1. ordered HfS<sub>0.5</sub>Te<sub>1.5</sub> (P-3m1): rev-vdW-DF2 elastic stiffness coefficient c<sub>44</sub> 11.00 GPa, ν<sub>H</sub> 0.206
2. C2 In1 Si1 Zr4 (P-6m2): PET-OMat-S (machine-learned potential) elastic stiffness coefficient c<sub>44</sub> 76.78 GPa, ν<sub>H</sub> 0.243, polycrystalline P-wave velocity 5.952 km s⁻¹, S-wave velocity of the polycrystalline material 3.469 km s⁻¹, Debye temperature Θ<sub>D</sub> from the average sound velocity 442.4 K
3. Ta5Pd (P4/mmm): PET-OMAD-S (machine-learned potential) elastic stiffness coefficient c<sub>44</sub> 64.28 GPa, ν<sub>H</sub> 0.390, polycrystalline P-wave velocity 3.926 km s⁻¹, S-wave velocity of the polycrystalline material 1.667 km s⁻¹, Debye temperature Θ<sub>D</sub> from the average sound velocity 217.4 K
4. Al4 Cr2 Zr1 (I4/mmm): SevenNet-l3i5 (machine-learned potential) elastic stiffness coefficient c<sub>44</sub> 43.24 GPa, ν<sub>H</sub> 0.308, polycrystalline P-wave velocity 6.576 km s⁻¹, S-wave velocity of the polycrystalline material 3.462 km s⁻¹, Debye temperature Θ<sub>D</sub> from the average sound velocity 466.7 K
5. B2 Co1 La1 Ru1 (I-4m2): MACE-MPA-0 (machine-learned potential) elastic stiffness coefficient c<sub>44</sub> 30.48 GPa, ν<sub>H</sub> 0.281, polycrystalline P-wave velocity 4.728 km s⁻¹, S-wave velocity of the polycrystalline material 2.607 km s⁻¹, Debye temperature Θ<sub>D</sub> from the average sound velocity 354.6 K
6. Al1 Ca1 Si1 Zn2 (I-4m2): PET-OMAD-S (machine-learned potential) elastic stiffness coefficient c<sub>44</sub> 41.30 GPa, ν<sub>H</sub> 0.268, polycrystalline P-wave velocity 5.302 km s⁻¹, S-wave velocity of the polycrystalline material 2.987 km s⁻¹, Debye temperature Θ<sub>D</sub> from the average sound velocity 378.4 K
7. ScMnSi (P4/nmm): MACE-MPA-0 (machine-learned potential) elastic stiffness coefficient c<sub>44</sub> 63.27 GPa, ν<sub>H</sub> 0.252
8. Al3 Ir2 Pt1 (P4/mmm): PET-OMat-S (machine-learned potential) elastic stiffness coefficient c<sub>44</sub> 95.03 GPa, ν<sub>H</sub> 0.322, polycrystalline P-wave velocity 4.956 km s⁻¹, S-wave velocity of the polycrystalline material 2.538 km s⁻¹, Debye temperature Θ<sub>D</sub> from the average sound velocity 350.4 K